DFT results

1. a-InZnO (In:Zn = 1:3), O atom (bonded to 2 In and 2 Zn; 2.59 Å from the defect) at an O vacancy holding one H (charge -1; as H on metal; the missing O was bonded to 1 In and 3 Zn; nearest metals In at 1.5 Å, Zn at 1.8 Å, Zn at 1.9 Å, Zn at 2.2 Å and In at 3.3 Å): r²SCAN (remark: not checked against measurements; a learned potential made the glass; it may ionize in a larger cell; metals trap two of the electrons, and in HSE06 such forms are almost never as stable as charge +1; without the cell's charged background, about 0.2 eV higher per unit of positive charge; with the core hole its sign may differ) initial-state contribution to the O 1s binding energy shift from the average over O atoms in the defect-free film -0.12 eV, defect-induced initial-state shift in the O 1s binding energy of the same atom -0.15 eV
2. amorphous oxide with a metal composition of In:Ga:Zn = 1:4:1, O atom (bonded to 3 Ga; 3.02 Å from the defect) at an O vacancy holding two H (charge 0; as two H on metals; the missing O was bonded to 1 In, 1 Ga and 1 Zn; nearest metals Ga at 1.7 Å, Zn at 2.1 Å, In at 2.3 Å, Ga at 3.3 Å and Ga at 3.7 Å): r²SCAN (remark: not checked against measurements; a learned potential made the glass; with the core hole its sign may differ) initial-state contribution to the O 1s binding energy shift from the average over O atoms in the defect-free film -0.12 eV, defect-induced initial-state shift in the O 1s binding energy of the same atom 0.04 eV
3. amorphous oxide with a metal composition of In:Ga:Zn = 3:2:1, O atom (bonded to 2 In and 1 Ga; to 2 In and 2 Ga without the defect; 3.36 Å from the defect) at an O vacancy holding two H (charge +2; as one H on metal and a hydroxyl; the missing O was bonded to 1 In, 1 Ga and 1 Zn; nearest metals Zn at 1.9 Å, Ga at 1.9 Å, In at 2.3 Å, Ga at 3.3 Å and In at 3.7 Å): r²SCAN (remark: not checked against measurements; a learned potential made the glass; without the cell's charged background, about 0.2 eV higher per unit of positive charge; with the core hole its sign may differ) initial-state contribution to the O 1s binding energy shift from the average over O atoms in the defect-free film -0.13 eV, defect-induced initial-state shift in the O 1s binding energy of the same atom 0.02 eV
4. a-InZnO (In:Zn = 2:1), O atom (bonded to 3 In and 1 Zn; 3.40 Å from the defect) at interstitial H (charge -1; as H on metal; nearest metals Zn at 2.0 Å, In at 2.0 Å, Zn at 2.0 Å, Zn at 2.3 Å and Zn at 3.1 Å): r²SCAN (remark: not checked against measurements; a learned potential made the glass; it may ionize in a larger cell; usually not the lowest form at this charge; without the cell's charged background, about 0.2 eV higher per unit of positive charge; with the core hole its sign may differ) initial-state contribution to the O 1s binding energy shift from the average over O atoms in the defect-free film -0.09 eV, defect-induced initial-state shift in the O 1s binding energy of the same atom -0.03 eV
5. amorphous oxide with a metal composition of In:Ga:Zn = 2:1:3, O atom (bonded to 1 In and 3 Zn; 3.36 Å from the defect) at an O vacancy holding one H (charge +1; as H on metal; the missing O was bonded to 1 In and 2 Zn; nearest metals Zn at 1.8 Å, In at 2.0 Å, Zn at 2.6 Å, Zn at 3.4 Å and Zn at 3.4 Å): r²SCAN (remark: not checked against measurements; a learned potential made the glass; without the cell's charged background, about 0.2 eV higher per unit of positive charge; with the core hole its sign may differ) initial-state contribution to the O 1s binding energy shift from the average over O atoms in the defect-free film 0.07 eV, defect-induced initial-state shift in the O 1s binding energy of the same atom 0.20 eV
6. a-GaZnO (Ga:Zn = 1:2), O atom (bonded to 1 Ga and 3 Zn; 3.84 Å from the defect) at interstitial H (charge -1; as a hydroxyl; nearest metals Zn at 2.4 Å, Zn at 2.5 Å, Ga at 2.6 Å, Zn at 2.7 Å and Ga at 3.2 Å): r²SCAN (remark: not checked against measurements; a learned potential made the glass; the structure isn't a minimum in HSE06; metals trap two of the electrons, and in HSE06 such forms are almost never as stable as charge +1; includes a lasting rearrangement of the glass; without the cell's charged background, about 0.2 eV higher per unit of positive charge; with the core hole its sign may differ) initial-state contribution to the O 1s binding energy shift from the average over O atoms in the defect-free film 0.40 eV, defect-induced initial-state shift in the O 1s binding energy of the same atom 0.12 eV
7. a-InZnO (In:Zn = 1:2), O atom (bonded to 2 In and 2 Zn; 3.14 Å from the defect) at an O vacancy holding one H (charge -1; as H on metal; the missing O was bonded to 1 In and 3 Zn; nearest metals Zn at 1.9 Å, Zn at 2.1 Å, In at 2.3 Å, Zn at 2.4 Å and Zn at 2.8 Å): r²SCAN (remark: not checked against measurements; a learned potential made the glass; it may ionize in a larger cell; metals trap two of the electrons, and in HSE06 such forms are almost never as stable as charge +1; without the cell's charged background, about 0.2 eV higher per unit of positive charge; with the core hole its sign may differ) initial-state contribution to the O 1s binding energy shift from the average over O atoms in the defect-free film 0.11 eV, defect-induced initial-state shift in the O 1s binding energy of the same atom 0.04 eV
8. amorphous Ga-Zn oxide (Ga:Zn = 1:5), O atom (bonded to 3 Zn; to 4 Zn without the defect; 3.80 Å from the defect) at an O vacancy (charge 0; the missing O was bonded to 4 Zn; nearest metals Zn at 1.5 Å, Zn at 1.8 Å, Zn at 1.9 Å, Zn at 2.5 Å and Zn at 3.3 Å): r²SCAN (remark: not checked against measurements; a learned potential made the glass; with the core hole its sign may differ) initial-state contribution to the O 1s binding energy shift from the average over O atoms in the defect-free film -0.67 eV, defect-induced initial-state shift in the O 1s binding energy of the same atom -0.26 eV
9. a-GaZnO (Ga:Zn = 1:1), O atom (bonded to 1 Ga and 2 Zn; 3.09 Å from the defect) at interstitial H (charge -1; as H on metal; nearest metals Zn at 1.6 Å, Zn at 1.8 Å, Ga at 2.8 Å, Zn at 2.9 Å and Zn at 2.9 Å): r²SCAN (remark: not checked against measurements; a learned potential made the glass; usually not the lowest form at this charge; without the cell's charged background, about 0.2 eV higher per unit of positive charge; with the core hole its sign may differ) initial-state contribution to the O 1s binding energy shift from the average over O atoms in the defect-free film -0.31 eV, defect-induced initial-state shift in the O 1s binding energy of the same atom -0.10 eV
10. amorphous InGaZnO<sub>4</sub> quenched at 3 K/ps, O atom (bonded to 2 In and 1 Ga; to 2 In and 2 Ga without the defect; 1.45 Å from the defect) at an O vacancy (charge +2; the missing O was bonded to 2 In and 1 Ga; nearest metals In at 2.0 Å, Ga at 2.1 Å, Ga at 2.5 Å, In at 2.7 Å and Ga at 3.3 Å): r²SCAN (remark: not checked against measurements; a learned potential made the glass; without the cell's charged background, about 0.2 eV higher per unit of positive charge; with the core hole its sign may differ) initial-state contribution to the O 1s binding energy shift from the average over O atoms in the defect-free film 0.03 eV, defect-induced initial-state shift in the O 1s binding energy of the same atom 0.16 eV
11. amorphous oxide with a metal composition of In:Ga:Zn = 4:1:1, O atom (bonded to 2 In and 2 Ga; 3.68 Å from the defect) at an O vacancy with one H 2.9 Å away (charge -1; as H on metal; the missing O was bonded to 3 In and 1 Zn; the metals nearest to the vacant site are In at 1.9 Å, In at 2.1 Å, Zn at 2.2 Å, In at 2.2 Å and In at 3.6 Å): r²SCAN (remark: not checked against measurements; a learned potential made the glass; it may ionize in a larger cell; metals trap two of the electrons, and in HSE06 such forms are almost never as stable as charge +1; without the cell's charged background, about 0.2 eV higher per unit of positive charge; with the core hole its sign may differ) initial-state contribution to the O 1s binding energy shift from the average over O atoms in the defect-free film -0.05 eV, defect-induced initial-state shift in the O 1s binding energy of the same atom 0.00 eV
12. amorphous oxide with a metal composition of In:Ga:Zn = 2:3:1, O atom (bonded to 1 In, 1 Ga and 1 Zn; 3.79 Å from the defect) at an O vacancy with one H 3.4 Å away (charge -1; as H on metal; the missing O was bonded to 2 In, 1 Ga and 1 Zn; the metals nearest to the vacant site are In at 1.5 Å, In at 1.8 Å, In at 2.6 Å, In at 2.8 Å and Ga at 3.4 Å): r²SCAN (remark: not checked against measurements; a learned potential made the glass; metals trap two of the electrons, and in HSE06 such forms are almost never as stable as charge +1; without the cell's charged background, about 0.2 eV higher per unit of positive charge; with the core hole its sign may differ) initial-state contribution to the O 1s binding energy shift from the average over O atoms in the defect-free film -0.98 eV, defect-induced initial-state shift in the O 1s binding energy of the same atom 0.05 eV
13. amorphous oxide with a metal composition of In:Ga:Zn = 10:1:1, O atom (bonded to 3 In and 1 Ga; 3.78 Å from the defect) at interstitial H (charge -1; as a hydroxyl; nearest metals Zn at 2.5 Å, In at 2.6 Å, In at 2.8 Å, In at 2.9 Å and In at 3.3 Å): r²SCAN (remark: not checked against measurements; a learned potential made the glass; it may ionize in a larger cell; metals trap two of the electrons, and in HSE06 such forms are almost never as stable as charge +1; without the cell's charged background, about 0.2 eV higher per unit of positive charge; with the core hole its sign may differ) initial-state contribution to the O 1s binding energy shift from the average over O atoms in the defect-free film 0.64 eV, defect-induced initial-state shift in the O 1s binding energy of the same atom 0.58 eV
14. amorphous In-Ga oxide (In:Ga = 2:1), O atom (bonded to 3 In and 1 Ga; 3.20 Å from the defect) at interstitial H (charge +1; as a hydroxyl; nearest metals Ga at 2.4 Å, In at 2.6 Å, Ga at 2.8 Å, Ga at 2.9 Å and In at 3.0 Å): r²SCAN (remark: not checked against measurements; a learned potential made the glass; without the cell's charged background, about 0.2 eV higher per unit of positive charge; with the core hole its sign may differ) initial-state contribution to the O 1s binding energy shift from the average over O atoms in the defect-free film 0.49 eV, defect-induced initial-state shift in the O 1s binding energy of the same atom -0.18 eV
15. a-GaZnO (Ga:Zn = 2:1), O atom (bonded to 3 Ga; 3.49 Å from the defect) at an O vacancy (charge +2; the missing O was bonded to 2 Ga and 2 Zn; nearest metals Ga at 2.1 Å, Zn at 2.2 Å, Ga at 2.4 Å, Ga at 3.5 Å and Zn at 3.5 Å): r²SCAN (remark: not checked against measurements; a learned potential made the glass; includes a lasting rearrangement of the glass; without the cell's charged background, about 0.2 eV higher per unit of positive charge; with the core hole its sign may differ) initial-state contribution to the O 1s binding energy shift from the average over O atoms in the defect-free film 0.39 eV, defect-induced initial-state shift in the O 1s binding energy of the same atom 0.79 eV
16. a-InZnO (In:Zn = 1:1), O atom (bonded to 2 In and 2 Zn; 3.24 Å from the defect) at an O vacancy (charge 0; the missing O was bonded to 2 In and 2 Zn; nearest metals In at 1.4 Å, Zn at 1.7 Å, In at 2.6 Å, Zn at 2.7 Å and Zn at 3.0 Å): r²SCAN (remark: not checked against measurements; a learned potential made the glass; it may ionize in a larger cell; with the core hole its sign may differ) initial-state contribution to the O 1s binding energy shift from the average over O atoms in the defect-free film 0.32 eV, defect-induced initial-state shift in the O 1s binding energy of the same atom -0.06 eV
17. amorphous oxide with a metal composition of In:Ga:Zn = 1:3:6, O vacancy holding two H (charge +2): r²SCAN (remark: not checked against measurements; a learned potential made the glass; without the cell's charged background, about 0.2 eV higher per unit of positive charge; with the core hole its sign may differ; some sites aren't minima in HSE06; some sites include a lasting rearrangement of the glass) initial-state O 1s core-level shift (CLS) in binding energy versus the same atoms in the pristine host, averaged first over non-OH O within a 4 Å radius of the defect and then over 8 defect sites 0.19 eV, initial-state O 1s core-level shift (CLS) in binding energy, averaged over non-OH O within a 4 Å radius of the defect versus the same atoms in the pristine host, lowest among 8 defect sites 0.15 eV, defect-induced change in the average initial-state 1s binding energy of the same non-hydroxyl oxygen atoms within 4 Å of the defect (maximum across 8 sites) 0.23 eV
18. amorphous In-Ga-Zn oxide (In:Ga:Zn = 5:1:3), O atom (bonded to 2 In and 2 Zn; 3.82 Å from the defect) at an O vacancy holding one H (charge -1; as H on metal; the missing O was bonded to 2 In and 2 Zn; nearest metals In at 1.7 Å, In at 2.0 Å, Zn at 2.3 Å, Zn at 2.9 Å and Ga at 3.6 Å): r²SCAN (remark: not checked against measurements; a learned potential made the glass; it may ionize in a larger cell; metals trap two of the electrons, and in HSE06 such forms are almost never as stable as charge +1; without the cell's charged background, about 0.2 eV higher per unit of positive charge; with the core hole its sign may differ) initial-state contribution to the O 1s binding energy shift from the average over O atoms in the defect-free film -0.23 eV, defect-induced initial-state shift in the O 1s binding energy of the same atom 0.04 eV
19. amorphous oxide with a metal composition of In:Ga:Zn = 1:2:1, O atom (bonded to 1 In, 1 Ga and 2 Zn; to 1 In, 1 Ga and 1 Zn without the defect; 3.64 Å from the defect) at an O vacancy (charge 0; the missing O was bonded to 2 In, 1 Ga and 1 Zn; nearest metals Zn at 1.7 Å, In at 2.1 Å, In at 2.1 Å, Ga at 2.5 Å and In at 3.3 Å): r²SCAN (remark: not checked against measurements; a learned potential made the glass; with the core hole its sign may differ) initial-state contribution to the O 1s binding energy shift from the average over O atoms in the defect-free film -0.48 eV, defect-induced initial-state shift in the O 1s binding energy of the same atom -0.21 eV
20. amorphous oxide with a metal composition of In:Ga:Zn = 2:1:1, O atom (bonded to 2 In, 1 Ga and 1 Zn; 3.32 Å from the defect) at an O vacancy holding one H (charge -1; as H on metal; the missing O was bonded to 1 In, 1 Ga and 1 Zn; nearest metals Zn at 1.5 Å, Ga at 1.8 Å, In at 2.0 Å, Ga at 2.7 Å and Zn at 3.5 Å): r²SCAN (remark: not checked against measurements; a learned potential made the glass; the structure isn't a minimum in HSE06; it may ionize in a larger cell; metals trap two of the electrons, and in HSE06 such forms are almost never as stable as charge +1; without the cell's charged background, about 0.2 eV higher per unit of positive charge; with the core hole its sign may differ) initial-state contribution to the O 1s binding energy shift from the average over O atoms in the defect-free film 0.10 eV, defect-induced initial-state shift in the O 1s binding energy of the same atom -0.10 eV
21. a-InGaO (In:Ga = 1:1), O atom (bonded to 1 In and 2 Ga; 2.85 Å from the defect) at an O vacancy (charge 0; the missing O was bonded to 3 In and 1 Ga; nearest metals Ga at 1.6 Å, In at 2.1 Å, In at 2.3 Å, In at 2.6 Å and In at 3.2 Å): r²SCAN (remark: not checked against measurements; a learned potential made the glass; with the core hole its sign may differ) initial-state contribution to the O 1s binding energy shift from the average over O atoms in the defect-free film -0.42 eV, defect-induced initial-state shift in the O 1s binding energy of the same atom -0.16 eV
22. amorphous-phase In<sub>2</sub>O<sub>3</sub>, O atom (bonded to 4 In; 2.49 Å from the defect) at an O vacancy (charge +2; the missing O was bonded to 3 In; nearest metals In at 2.2 Å, In at 2.4 Å, In at 2.6 Å, In at 3.0 Å and In at 3.4 Å): r²SCAN (remark: not checked against measurements; a learned potential made the glass; without the cell's charged background, about 0.2 eV higher per unit of positive charge; with the core hole its sign may differ) initial-state contribution to the O 1s binding energy shift from the average over O atoms in the defect-free film 0.11 eV, defect-induced initial-state shift in the O 1s binding energy of the same atom 0.16 eV
23. amorphous-phase Ga<sub>2</sub>O<sub>3</sub>, O atom (bonded to 3 Ga; 3.61 Å from the defect) at an O vacancy with one H 2.5 Å away (charge -1; as H on metal; the missing O was bonded to 3 Ga; the metals nearest to the vacant site are Ga at 1.1 Å, Ga at 1.6 Å, Ga at 2.5 Å, Ga at 3.1 Å and Ga at 3.4 Å): r²SCAN (remark: not checked against measurements; a learned potential made the glass; metals trap two of the electrons; without the cell's charged background, about 0.2 eV higher per unit of positive charge; with the core hole its sign may differ) initial-state contribution to the O 1s binding energy shift from the average over O atoms in the defect-free film -0.06 eV, defect-induced initial-state shift in the O 1s binding energy of the same atom 0.11 eV
24. a-InGaO (In:Ga = 1:5), O atom (bonded to 4 Ga; 2.64 Å from the defect) at interstitial H (charge -1; as H on metal; nearest metals Ga at 1.6 Å, Ga at 2.1 Å, In at 2.9 Å, Ga at 3.0 Å and Ga at 3.0 Å): r²SCAN (remark: not checked against measurements; a learned potential made the glass; usually not the lowest form at this charge; without the cell's charged background, about 0.2 eV higher per unit of positive charge; with the core hole its sign may differ) initial-state contribution to the O 1s binding energy shift from the average over O atoms in the defect-free film 0.32 eV, defect-induced initial-state shift in the O 1s binding energy of the same atom -0.03 eV
25. a-InGaO (In:Ga = 3:1), O atom (bonded to 2 In and 1 Ga; 2.59 Å from the defect) at an O vacancy holding one H (charge +1; as H on metal; the missing O was bonded to 3 In and 1 Ga; nearest metals In at 2.0 Å, In at 2.4 Å, Ga at 2.5 Å, In at 2.6 Å and In at 2.8 Å): r²SCAN (remark: not checked against measurements; a learned potential made the glass; includes a lasting rearrangement of the glass; without the cell's charged background, about 0.2 eV higher per unit of positive charge; with the core hole its sign may differ) initial-state contribution to the O 1s binding energy shift from the average over O atoms in the defect-free film 0.26 eV, defect-induced initial-state shift in the O 1s binding energy of the same atom 0.56 eV
26. amorphous oxide with a metal composition of In:Ga:Zn = 3:1:2, O atom (bonded to 2 In and 1 Ga; 3.22 Å from the defect) at an O vacancy holding one H (charge +1; as H on metal; the missing O was bonded to 1 In and 2 Zn; nearest metals Zn at 1.9 Å, Zn at 2.0 Å, In at 2.1 Å, In at 3.3 Å and Ga at 3.4 Å): r²SCAN (remark: not checked against measurements; a learned potential made the glass; without the cell's charged background, about 0.2 eV higher per unit of positive charge; with the core hole its sign may differ) initial-state contribution to the O 1s binding energy shift from the average over O atoms in the defect-free film 0.16 eV, defect-induced initial-state shift in the O 1s binding energy of the same atom 0.06 eV
27. amorphous oxide with a metal composition of In:Ga:Zn = 1:1:2, O atom (bonded to 2 Ga and 1 Zn; 3.30 Å from the defect) at interstitial H (charge -1; as a hydroxyl; nearest metals Ga at 2.3 Å, Zn at 2.5 Å, Ga at 2.5 Å, Ga at 2.8 Å and Zn at 3.0 Å): r²SCAN (remark: not checked against measurements; a learned potential made the glass; metals trap two of the electrons, and in HSE06 such forms are almost never as stable as charge +1; includes a lasting rearrangement of the glass; without the cell's charged background, about 0.2 eV higher per unit of positive charge; with the core hole its sign may differ) initial-state contribution to the O 1s binding energy shift from the average over O atoms in the defect-free film 0.21 eV, defect-induced initial-state shift in the O 1s binding energy of the same atom -0.21 eV
28. a-GaZnO (Ga:Zn = 5:1), O atom (bonded to 2 Ga and 1 Zn; 3.01 Å from the defect) at an O vacancy with one H 2.4 Å away (charge -1; as H on metal; the missing O was bonded to 3 Ga; the metals nearest to the vacant site are Ga at 1.5 Å, Ga at 1.7 Å, Ga at 2.1 Å, Ga at 3.1 Å and Zn at 3.4 Å): r²SCAN (remark: not checked against measurements; a learned potential made the glass; metals trap two of the electrons; without the cell's charged background, about 0.2 eV higher per unit of positive charge; with the core hole its sign may differ) initial-state contribution to the O 1s binding energy shift from the average over O atoms in the defect-free film -0.31 eV, defect-induced initial-state shift in the O 1s binding energy of the same atom -0.05 eV
29. amorphous oxide with a metal composition of In:Ga:Zn = 1:3:2, O atom (neighbours Ga at 1.89 Å (which has 5 O), Zn at 1.99 Å (4 O), Zn at 1.99 Å (4 O), Zn at 2.00 Å (4 O)), defect-free, melt-quenched sample 8: r²SCAN (remark: not checked against measurements; a learned potential made the glass) initial-state contribution to the O 1s binding energy shift from the average over O atoms in the defect-free film -0.17 eV